First-principles data

Task: estimate the GGA-PBEsol result for a neutral K vacancy (13-fold site) in K5AgO2Cl2 (Cmmm) (30-atom cell, from the pure elements).
Answer: E_f 2.4 eV

Task: estimate the r²SCAN result for Ge_P in In5NP4 (I-4, No. 82) (1-in-16 replacement).
Answer: lattice constant a 9.034 Å, cell parameter along the c axis 5.750 Å, mean dopant–neighbour distance over the 4 closest atoms 2.600 Å and change in cell volume per atom 0.652 %